DFT results

According to MACE-MPA-0 (machine-learned potential), RhRuScZr (space group No. 216) has a bulk modulus of 157 GPa.

At the rigid-ion Morse (force field) level, rutile tin dioxide (space group No. 136) (ε_[110] = -3%, uniaxial) shows an energy relative to the unstrained cell of 14.01 meV/atom and a uniaxial stress, positive in tension of -12.85 GPa.

According to MACE-MPA-0 (machine-learned potential), AuSiSr₂ (space group No. 38) has a lowest optical phonon at the zone centre (negative if imaginary) of 57.36 cm⁻¹.

At the r²SCAN level, NbPt₄V₃ (space group No. 139) shows a lattice constant a of 5.426 Å, a lattice constant c of 7.920 Å, a density of 14.61 g/cm³ and a mean distance to the nearest neighbour of 2.713 Å.

At the TPSS level, CrB-type scandium monosilicide (ε_[010] = -2%, uniaxial) shows a density of states within about 0.2 eV of the Fermi level of 0.517 states/eV per atom and a mean Fermi velocity of 4.345 10⁵ m/s.

According to r2SCAN+rVV10, Pb₃SSeTe₃Zn₂ (space group No. 8) has a theoretical band gap of 0.84 eV.

At the r²SCAN level, CdHg₅Se₂Te₄ (space group No. 8) shows a shortest distance from Se to its first shell of neighbours of 2.669 Å and a longest distance from Se to its first shell of neighbours of 2.734 Å.

According to r²SCAN, ordered Sc₀.₂₅Ga₀.₂₅Al₀.₅N (space group No. 111) has an electron effective mass of 0.31 electron masses.

At the PET-MAD-S 1.6 (machine-learned potential) level, Hf₂N₃Na (space group No. 164) shows a volume of 12.5 Å³ per atom.

According to PBEsol, GaLa₄Mg₂N₂Tl (space group No. 139) has a formation energy of -0.76 eV per atom.

At the HSE06 level, Ag₂AuLa₂Zn (space group No. 8) shows a volume of 24.4 Å³ per atom.

According to MACE-MPA-0+D3(BJ) (machine-learned potential), shcherbinaite (vanadium pentoxide) (ε_biax = +1.5% in the (100) plane) has an energy relative to the unstrained cell of 1.897 meV/atom and a mean in-plane stress, positive in tension of 1.466 GPa.

At the rSCAN level, ordered HgSe₀.₅Te₀.₅ (space group No. 122) shows a theoretical band gap of 0.00 eV.

According to OFR2, GaIr₂Ni (space group No. 123) has a density of states within about 0.2 eV of the Fermi level of 0.799 states/eV per atom and a mean Fermi velocity of 3.304 10⁵ m/s.

According to HISS, Al₅W (space group No. 155) (ε_[11̄00] = +1.2%, uniaxial) has a volume of 15.1 Å³ per atom.

According to HSE06, La₅O₁₂Ta₂ (space group No. 12) (remark: doubtful: a missing or small moment may come from starting with too little spin, or none) has a density of states within about 0.4 eV of the Fermi level of 0.069 states/eV per atom.

At the HSE06+D3(BJ) level, ordered Al₀.₇₅Ga₀.₂₅Te₀.₂₅Se₀.₅S₀.₂₅ (space group No. 6) shows a hole mass (harmonic mean over directions) of 0.410 m_e, a shear modulus (Hill average) of 20.67 GPa, a Young's modulus (Hill average) of 51.75 GPa, a highest zone-centre vibration of the computed cell of 467.8 cm⁻¹, an energy of mixing from Ga4TeSe2S and Al4TeSe2S in the Pm structure of -14.85 meV/atom and a Poisson's ratio (Hill average) of 0.252.

According to HSE12, AsSb₅Y₃Zr₃ (space group No. 8) has a volume of 25.9 Å³ per atom.

At the PET-OMAD-S (machine-learned potential) level, LiRhS₂ (space group No. 164) shows a shear modulus (Hill average) of 33.97 GPa, a Young's modulus (Hill average) of 88.18 GPa, an elastic constant C11 of 164.0 GPa, an elastic constant C12 of 59.27 GPa, an elastic constant C13 of 41.34 GPa and an elastic constant C33 of 84.55 GPa.

At the GFN1-xTB (tight binding) level, ordered Sn₀.₂₅Si₀.₂₅Ge₀.₅ (space group No. 156) shows a volume of 25.5 Å³ per atom.

At the rSCAN level, antifluorite magnesium silicide ((110) in-plane biaxial strain of +3%, no out-of-plane cell relaxation) shows an energy relative to the unstrained cell of 16.57 meV/atom and a mean in-plane stress, positive in tension of 3.927 GPa.

At the r²SCAN level, Pb2SeTe (space group P4/nmm) shows a volume of 32.3 Å³ per atom.

At the r²SCAN level, MgTiAg4 (space group Cmmm) shows a lattice constant a of 4.811 Å, a lattice constant b of 8.837 Å, a lattice constant c of 4.830 Å, a density of 8.145 g/cm³, a mean distance to the nearest neighbour of 2.809 Å and a mean distance from Ti to its 10 nearest neighbours of 2.842 Å.

According to HSE06, LaO₈V₂Y (space group No. 82) has a theoretical band gap of 4.41 eV.